| compound | case | theory | remark | log10(θ) at adsorption-desorption equilibrium for the intact molecule, 250 °C, reactions ignored |
|---|---|---|---|---|
| amorphous SiO2 with 4.1 OH/nm² | bis(ethylcyclopentadienyl)ruthenium adsorbed on a full inhibitor layer of dichlorodimethylsilane (bound by SiMe2Cl2 + H* → SiC2H6Cl* + HCl; 2.8 per nm²), 1.45 nm² periodic slab, gas held at 10 Pa | transition-state theory on optB88-vdW//r2SCAN+rVV10 | not checked against measurements; one patch of a glass that a learned potential made; the slab has a lower form; with estimated vibrations | -7.1 |
| amorphous Si3N4 with surface densities of 4.3 NH2 and 4.3 NH per nm² | SiH3Cl adsorbed, 1.16 nm² periodic slab, gas held at 10 Pa | transition-state theory on ωB97M-V//r2SCAN+rVV10 | not checked against measurements; one patch of a glass that a learned potential made; the slab has a lower form | -5.3 |
| W(110) (clean surface) | isopropoxodimethylaluminium adsorbed on a full inhibitor layer of aniline (bound by aniline → C6H6N* + ½ H2; 2.0 per nm²), less one molecule per cell,, 1.48 nm² periodic slab, gas held at 10 Pa | transition-state theory on r2SCAN+rVV10 | not checked against measurements; with estimated vibrations | 0.0 |
| Ru(0001) (clean surface) | bis(diethylamino)silane adsorbed, 1.57 nm² periodic slab, gas held at 10 Pa | transition-state theory on rev-vdW-DF2//r2SCAN+rVV10 | this method missed its lab check on desorption | -3.0 |